DFT results

According to r²SCAN, the Y_La defect (15-fold site) in monoclinic La2SnZn5 (P21/m) (substituted fraction x = 1/8) has an average DOS within approximately ±0.4 eV of the Fermi level of 0.422 states/eV per atom. At the PET-OMat-S (machine-learned potential) level, tetragonal PtY5Zn4 (P4/mmm) shows a K_0 of 64 GPa. At the r²SCAN level, triclinic CuO6Ta2 (P-1) (remark: not the ground state; doubtful) shows a hole effective mass (harmonic mean over directions) of 1.163 m_e. At the TM level, B1 ScSe shows an average DOS within approximately ±0.4 eV of the Fermi level of 0.627 states/eV per atom.